Crystal; Space group; Method; Remark; E_f [eV atom⁻¹]
rhombohedral Mg₂PtGaO₆; R3, #146; r²SCAN+D3(BJ)-ATM; -; -1.9
In6PAs3Sb2; P-4m2; TM; -; -0.1
triclinic Sn₃GeRuP₄; P1, #1; r2SCAN; -; -0.2
monoclinic Ta₂S₅; C2/c, #15; vdW-DF2; doubtful: it includes the strain energy of another functional's geometry; -1.2
HfSnSi2CGe3; Cm; LDA; doubtful: it includes the strain energy of another functional's geometry; 0.2
WPdNi4; F-43m; MS-PBEl; -; -0.1
tetragonal Ti₂NiSi; P4/mmm, #123; HSE06; -; -0.5
hexagonal AgNi₂Cu₃; P6/mmm, #191; WC; doubtful: it includes the strain energy of another functional's geometry; 0.2